At the PBEsol level, Cd2AsBr (P3m1) shows a density of states within about 0.2 eV of the Fermi energy of 0.152 states/eV per atom and a Fermi velocity averaged over the Fermi surface of 4.275 10⁵ m/s.